PET-MAD-S 1.6 (machine-learned potential) run on AuPb2Sn2 [Aea2] finished: VRH shear modulus G = 8.71 GPa, aggregate Young's modulus Y (VRH) = 24.55 GPa
PET-MAD-S 1.6+D3(BJ) (machine-learned potential) run on GaAlSe3 [R3c] finished: E_form = -0.71 eV atom⁻¹
GGA-PBEsol run on Al2InGaP4 [P-42m] finished: V/N = 21.5 Å³/atom
HSE06@PBE run on ordered Sn0.0625Si0.4375Ge0.5 [Pm], Si_Ge^0 (site 7 of 8), 32 atoms/cell finished: computed widest gap in the density of states around E_F = 0.793 eV, computed ε(lowest unoccupied) − ε(highest occupied) = 0.793 eV
r²SCAN run on NaLaTi2O6 [P4/mmm] finished: computed E_g = 2.40 eV
HSE06 run on cuprite (Cu2O) finished: computed widest gap in the density of states around E_F = 2.102 eV, computed ε(lowest unoccupied) − ε(highest occupied) = 2.102 eV [observed: band gap 2.2 eV (direct)]
HSE06@PBE run on SnPt2S6 [P-31m], free-standing 2D crystal, 2-layer finished: EA = 4.38 eV
GGA-PBE run on Cu2As [P4/nmm] finished: electronic DOS in a window of about ±0.2 eV centered on the Fermi energy = 0.358 states/eV per atom
GGA-PBE run on MnFeS2O8 [C2/m] finished: mean interatomic distance between manganese and its 6 nearest neighbouring atoms = 2.213 Å, mean interatomic distance between iron and its 6 nearest neighbouring atoms = 2.156 Å
PBE+D3(BJ) run on In4Ga3P6As [Cm], C_P (site 5 of 6), 1 out of 12 (remark: doubtful: it includes the strain energy of another functional's geometry) finished: substitutional energy = 3.09 eV
PET-OMat-S (machine-learned potential) run on NaAgSc2Te4 [P4/mmm], Br_Te (next to 2 Ag and 4 Sc), 1 out of 16 finished: substitutional energy = -0.25 eV
PBE+D3(BJ) run on ordered Mg0.6Zn0.4O [C2/m], V_Mg^0 (site 2 of 2), 30 atoms/cell (remark: doubtful: the moment doesn't fit the electron count, so bands are partly filled on this k-mesh) finished: computed widest gap in the density of states around E_F = 3.018 eV, computed ε(lowest unoccupied) − ε(highest occupied) = 0.000 eV
GGA-PBEsol run on ordered W0.75Mo0.25O3 [P4], vanadium incorporated on the tungsten sublattice (site 1 of 3), 1 out of 6 finished: unit-cell parameter a = 5.252 Å, cell length c = 7.901 Å, average distance from the dopant site to its 5 nearest neighbors = 1.829 Å, ΔV/V (per-atom volumes) = 1.141 %
optB88-vdW run on ZnSnSb2 [I-42d], (110) surface, 8.9 Å film finished: ionisation energy = 4.59 eV
GGA-PBE run on AgCuSnSe3 [Cm], (010) surface, 8.3 Å thick finished: ionisation energy = 5.12 eV
GGA-PBE run on Al3N2P [Imm2], V_N^0, 30 atoms/cell finished: largest atomic spin magnetic moment = 0.056 Bohr magnetons